Calculations on NdSCl (space group P4/nmm, #129) with r2SCAN yield a formation energy of -2.26 eV/atom. With PBEsol, we obtain for CuInGa$_4$Se$_8$ (space group P$\bar{4}$2m, #111) a formation energy of -0.52 eV/atom. With PET-OMat-S (machine-learned potential), we obtain for FeNi9Li2 (space group P4/mmm) a formation energy of -0.03 eV/atom. With HSE06, we obtain for wolframite indium niobate a formation energy of -2.39 eV/atom. Calculations on Ca$_2$Pt$_2$Al (space group Immm, #71) with HSE06 (remark: doubtful: it includes the strain energy of another functional's geometry) yield a formation energy of -1.07 eV/atom. With PET-OMAD-S (machine-learned potential), we obtain for Cd2HfZrN4 (space group Imma) (Imma order with 62% unlike pairs) a formation energy of -0.77 eV/atom. Calculations on Hf$_3$Ta$_2$Co$_2$ (space group C2/m, #12) with r2SCAN (remark: doubtful: it includes the strain energy of another functional's geometry) yield a formation energy of -0.09 eV/atom. Calculations on HfTa$_2$Zn$_3$ (space group P4/mmm, #123) with PET-OMat-S (machine-learned potential) yield a formation energy of 0.05 eV/atom.